Simulation summary

According to r2SCAN+rVV10, an iodine substitutional on tellurium in rhombohedral Sb₂Te₃ in R-3m (Wyckoff 6c, CN = 3 (Sb), d_avg = 3.00 Å) has a Bader charge of the I atom (defect charge +1) of -0.39 e.

At the r²SCAN level, an iodine substitutional on germanium in zinc blende Ge₀.₅Si₀.₅ in F-43m (remark: this charge state isn't settled) shows a Bader charge of the I atom (defect charge +1) of -0.28 e and a Bader charge of the I atom (defect charge -1) of -0.44 e.

According to r²SCAN, iodine on a lattice site in diamond cubic Si (remark: may be far off, from a poor partition) has a Bader charge of the I atom (defect charge +2) of -0.32 e, a Bader charge of the I atom (defect charge +1) of -0.30 e and a Bader charge of the I atom (defect charge 0) of -0.34 e.

At the r2SCAN+rVV10 level, iodine on a lattice site in trigonal Te in P3₁21 shows a Bader charge of the I atom (defect charge +1) of -0.27 e.